DFT results

1. Ni3Sn4 in C2/m, dilute Al solute: r²SCAN (remark: it replaces Sn; with a chemical potential of 0.0 eV for the replaced atom) ΔH_sol (elemental solute reference) -0.26 eV
2. YCuAl in #189, dilute S solute: r²SCAN (remark: it replaces Cu; with a chemical potential of -0.52 eV for the replaced atom) ΔH_sol (elemental solute reference) -3.01 eV
3. SrNiGe3 in #107, dilute Sb solute: r²SCAN (remark: it replaces Ge; with a chemical potential of -0.12 eV for the replaced atom) ΔH_sol (elemental solute reference) 0.03 eV
4. Ca3Rh8B6 in #69, dilute Zn solute: r²SCAN (remark: it replaces B; with a chemical potential of -1.11 eV for the replaced atom) ΔH_sol (elemental solute reference) 0.14 eV
5. CrNb4S8 in #194, dilute Si solute: r²SCAN (remark: it replaces Cr; with a chemical potential of -2.48 eV for the replaced atom) ΔH_sol (elemental solute reference) -0.15 eV
6. tetragonal Mo5Si3 in I4/mcm, dilute Sb solute: r²SCAN (remark: it replaces Si; with a chemical potential of -0.75 eV for the replaced atom) ΔH_sol (elemental solute reference) 1.55 eV
7. Zr4Fe2N in #227, dilute Al solute: r²SCAN (remark: it replaces Fe; with a chemical potential of -0.3 eV for the replaced atom) ΔH_sol (elemental solute reference) -1.12 eV
8. InBi in P4/nmm, dilute Al solute: r2SCAN+rVV10 (remark: it replaces In; with a chemical potential of -0.05 eV for the replaced atom) ΔH_sol (elemental solute reference) 0.36 eV
9. Ti3TaN4 in #221, dilute Cu solute: r²SCAN (remark: it replaces Ta; with a chemical potential of -1.56 eV for the replaced atom) ΔH_sol (elemental solute reference) 1.10 eV
10. ZrMn6Ge6 in #191, dilute B-on-Ge substitution: r²SCAN (remark: with a chemical potential of 0.0 eV for the replaced atom) ΔH_sol (elemental solute reference) 1.21 eV
11. rhombohedral graphite (C) in R-3m, dilute N solute on C's site: r2SCAN+rVV10 ΔH_sol (elemental solute reference) 0.86 eV, enthalpy of dissolution per solute atom at saturation 0.86 eV, solute misfit volume -1.8 Å³ per solute atom, vacancy–solute binding energy at the most strongly binding neighbor site 3.04 eV
12. layered perovskite Sr2RuO4 in I4/mmm, dilute Mg solute: r²SCAN (remark: it replaces Ru; with a chemical potential of -0.86 eV for the replaced atom) ΔH_sol (elemental solute reference) -4.89 eV